DFT-PBEsol predicts that ordered Ta0.75Nb0.25CoGe (P-43m, #215) ([110] axis strained uniaxially by +0.5%) has a lowest optical phonon at the zone centre (negative if imaginary) of 120.1 cm⁻¹.
DFT-r2SCAN gives Zr4CN (Cmmm, #65) ((010) in-plane biaxial strain of +2%, no out-of-plane cell relaxation) a lowest optical phonon at the zone centre (negative if imaginary) of 74.38 cm⁻¹.